DFT results

1. cubic RbPt2 in Fd-3m, (111) slab: GGA-PBE work function 2.33 eV
2. tetragonal MgMo4B4 in P-4m2: r²SCAN+rVV10 volume 11.1 Å³ per atom
3. monoclinic TlBiCl6 in C2/m: optB86b-vdW energy of formation -0.98 eV per atom
4. γ-VH2 in Fm-3m, (111) slab: GGA-PBE surface energy 1.13 J/m²